Calculated properties

Formula; Space group; Method; Density of states within about 0.4 eV of the Fermi energy [states/eV per atom]; Near-EF spin polarization [%]; Largest atomic spin magnetic moment [μ_B]
VW2MoS8; P-6m2, No. 187; rVV10; 0.154; -24.42; 0.748